DFT results

monoclinic Sr₂GaSbP (010) surface [P2₁/m, no. 11], film 8.8 angstroms in thickness by HSE12 (remark: doubtful: this k-mesh is coarse for a metal) -> electron affinity 2.91 eV
trigonal MgCd₂STe₂ (112̄0) surface [P3m1, no. 156], film 4.4 angstroms in thickness by r2SCAN+D4 -> electron affinity 3.29 eV
SrCuNiF6 [C2], (100) surface, 10.8 Å film by r²SCAN -> electron affinity 5.45 eV
rhombohedral Sr₂AuN (112̄0) surface [R3̄m, no. 166], film 3.8 angstroms in thickness by GGA-PBEsol -> electron affinity 1.98 eV
orthorhombic Cs₂SnBrI₃ (100) surface [Immm, no. 71], film 8.6 angstroms in thickness by HSE -> electron affinity 3.02 eV
orthorhombic CdTe (100) surface [Pnma, no. 62], film 14.1 angstroms in thickness by HSE -> electron affinity 4.71 eV [expt.: CdTe (zinc blende, F-43m): electron affinity 4.28 eV (300 K)]
monoclinic TiBr₂ [C2/m, no. 12], 2D sheet, 2-layer-thick film by rev-vdW-DF2 -> electron affinity 4.35 eV
monoclinic TlInF₃ (110) surface [C2/m, no. 12], film 16.7 angstroms in thickness by r2SCAN+SOC -> electron affinity 3.29 eV